| Formula | Space group | Method | Remark | Result |
|---|---|---|---|---|
| Zr3TaV4Ge4 | I4mm | HISS | - | near-Fermi-level density of states (DOS, window half-width ≈ 0.4 eV) 0.276 states/eV per atom |
| Sn₃Si₁₁ | R3m, rhombohedral | r²SCAN | without LO-TO splitting | top zone-centre optical mode 490 cm-1 |